compound	symmetry	theory	calculated band gap [eV]
orthorhombic Ag<sub>4</sub>Be<sub>2</sub>GeSe<sub>8</sub>Si	No. 38	LAK	0.76